| Compound | Symmetry | Case | Functional | Specific surface energy [J m⁻²] |
|---|---|---|---|---|
| Cs2CaSnI6 (201) | P2_1/c | - | r²SCAN+rVV10 | 0.3 |
| ZrTe (0001) | R-3m | - | r2SCAN meta-GGA | 0.1 |
| AcCl3 (11-20) | P6_3/m | - | r²SCAN+rVV10 | 0.3 |
| In4AlAs5 | C2 | (103) surface | r2SCAN meta-GGA | 0.6 |